* ZnInGaO4 in R3m, substitutional Au on the In site (AuIn), ordered host, 1×10²⁰ defects per cm³ in charge state +2, at 300 K, within the RTA, excluding free-carrier scattering: HSE06 (partly with r2SCAN force constants) + T-matrix and Boltzmann transport (remark: the same calculation in r2SCAN missed its lab check on dopants that give free carriers; the defect's scattering is probably a little low; the change in the bonds probably reaches beyond the atoms calculated; the real, disordered material conducts heat much less well) phonon mean free path Λ corresponding to a normalized cumulative thermal conductivity of 50% 200 nm